First-principles data

gaseous V(NEtMe)3, name: tris(ethylmethylamido)vanadium by G0W0@ωB97X-D3(BJ)//ωB97X-D3(BJ) (remark: not checked against measurements) → BE of occupied level 7 (levels counted from the highest, degeneracies grouped) 8.4 eV, BE of occupied level 8 (levels counted from the highest, degeneracies grouped) 10.6 eV, BE of occupied level 9 (levels counted from the highest, degeneracies grouped) 10.8 eV, BE of occupied level 10 (levels counted from the highest, degeneracies grouped) 11.1 eV, BE of occupied level 11 (levels counted from the highest, degeneracies grouped) 11.2 eV, BE of occupied level 12 (levels counted from the highest, degeneracies grouped) 12.3 eV
gaseous PdCp2, name: bis(cyclopentadienyl)palladium by G0W0@ωB97X-D3(BJ)//ωB97X-D3(BJ) (remark: not checked against measurements; a ground state's spin is unsure) → BE of occupied level 7 (levels counted from the highest, degeneracies grouped) 11.5 eV, BE of occupied level 8 (levels counted from the highest, degeneracies grouped) 12.3 eV, BE of occupied level 9 (levels counted from the highest, degeneracies grouped) 12.7 eV, BE of occupied level 10 (levels counted from the highest, degeneracies grouped) 12.9 eV, BE of occupied level 11 (levels counted from the highest, degeneracies grouped) 13.4 eV, BE of occupied level 12 (levels counted from the highest, degeneracies grouped) 13.6 eV